Calculations on Mg₂Si (magnesium silicide) (Fm3̄m, No. 225) (+2.4% strain applied along the [111] axis) with r2SCAN yield an a-axis length of 6.363 Å, a volumetric mass density of 1.978 g cm⁻³, a ⟨dNN⟩ of 2.740 Å, a shortest Si nearest-neighbour distance of 2.740 Å, a distance from Si to its farthest first-shell neighbor of 2.801 Å and a strain averaged over the two transverse directions of -0.374 %. When unstrained Mg2Si (antifluorite, Fm-3m) is measured, the density is 1.99 g/cm³. When unstrained Mg2Si (fluorite, Fm-3m) is measured, a = 6.39 Å (X-ray powder diffraction).
With HSE06, we obtain for Mg4Sn3GeSb8 (P1) a computed smallest valence-to-conduction band gap at the same k-point of 0.943 eV.
Calculations on Ti₃Co₃IrAl (C222₁, No. 20) with PBEsol yield a density of electronic states g(E) within roughly 0.4 eV on either side of the Fermi level of 0.809 states/eV per atom, a spin polarisation near the Fermi level of 21.95 % and a maximum local spin moment of 0.949 Bohr magnetons.
Calculations on CdHgZn2Te4 (Pm) (-2.4% biaxial strain in the (001) plane) with HSE06 yield a computed smallest valence-to-conduction band gap at the same k-point of 1.291 eV, a hole eff. mass (directional harmonic avg.) of 0.234 m_0, an energy relative to the unstrained structure of 9.455 meV/atom and a direction-averaged in-plane stress σip (positive for tension) of -1.885 GPa.
Calculations on Nb₃Pd₄ (I4/mmm, No. 139) with MACE-MPA-0 (machine-learned potential) yield a lowest zone-center optical phonon frequency (negative if imaginary) of 68.61 cm⁻¹.
Calculations on Ag₁₂Al₅Sn (P6̄2m, No. 189) with PBEsol yield a density of electronic states g(E) within roughly 0.4 eV on either side of the Fermi level of 0.292 states/eV per atom.
Calculations on NbNi₂ (Fd3̄m, No. 227) (under biaxial strain of -1.6% in the (001) plane) with r2SCAN yield a density of electronic states g(E) within roughly 0.2 eV on either side of the Fermi level of 1.611 states/eV per atom, an energy relative to the unstrained structure of 6.579 meV/atom and a direction-averaged in-plane stress σip (positive for tension) of -5.262 GPa.
Calculations on Bi₃TiAl₂O₉ (P3̄m1, No. 164) with r2SCAN yield a volumetric mass density of 8.608 g cm⁻³, a ⟨dNN⟩ of 2.034 Å, an a-axis length of 5.402 Å, a unit cell dimension c of 6.663 Å and an average nearest-neighbor distance at the 12-coordinate Bi site of 2.709 Å.
With PBEsol+DMFT, we obtain for Mn3Ge (Pm-3m) (+1.5% shear strain between [001] and [110]) a computed energy gap of 0.00 eV. Experiment gives unstrained Mn3Ge (phase not stated) a band gap of 0 eV (a metal, no gap).
Calculations on C₁₆H₄F₁₀N₄ (P1̄, No. 2) (P = 4 GPa) with r2SCAN+D3(BJ) yield a computed energy gap of 2.07 eV.
Calculations on Hf5Rh (C2/m) with r2SCAN yield a cell volume per atom of 20.4 Å^3/atom.
Calculations on CaMg₂P₂ (I4/mmm, No. 139) with r2SCAN yield a cell volume per atom of 21.4 Å^3/atom.
Calculations on ordered GeSe₀.₂₅Te₀.₇₅ (Pm, No. 6) with HSE12s yield a computed smallest valence-to-conduction band gap at the same k-point of 0.623 eV.
Calculations on CdI2-type vanadium ditelluride (under biaxial strain of +1.5% in the (0001) plane) with rev-vdW-DF2 yield an orbital part of the moment on the most strongly magnetic element of -0.013 Bohr magnetons, an energy relative to the unstrained structure of 1.958 meV/atom and a direction-averaged in-plane stress σip (positive for tension) of 0.679 GPa.
Calculations on BaSrCuAsO (P1̄, No. 2) with r2SCAN+D4 yield a cell volume per atom of 22.7 Å^3/atom.
Calculations on CaPbHgO₂Cl₂ (Cm, No. 8) with HLE17 yield a hole eff. mass (directional harmonic avg.) of 1.830 m_0.